DFT results

formula, space group, case, method, result
tetragonal Cu2AgI4, "P-42m, No. 111", "neutral Cu vacancy, 28-atom supercell", vdW-DF, electronic density of states near the Fermi level (within about 0.4 eV) 0.909 states/eV per atom
orthorhombic Al2Mo, "Cmcm, No. 63", -, SCAN+rVV10, electronic density of states near the Fermi level (within about 0.4 eV) 0.276 states/eV per atom
tetragonal Sn2VTa5, "P-4m2, No. 115", "Mn substitutional on vanadium, substituted fraction x = 1/4", LDA, electronic density of states near the Fermi level (within about 0.4 eV) 1.031 states/eV per atom; electron spin polarization in an energy window around E_F -6.79 %; net spin magnetic moment per cell 1.734 Bohr magnetons; highest spin magnetic moment among all atomic sites 2.139 Bohr magnetons
orthorhombic VMoSe4, "Pmma, No. 51", "Cl substitutional on Se (next to 1 Mo and 2 V), 12.5% Cl doping", GAM, electronic density of states near the Fermi level (within about 0.4 eV) 0.359 states/eV per atom; electron spin polarization in an energy window around E_F -13.67 %; net spin magnetic moment per cell 0.685 Bohr magnetons; highest spin magnetic moment among all atomic sites 0.736 Bohr magnetons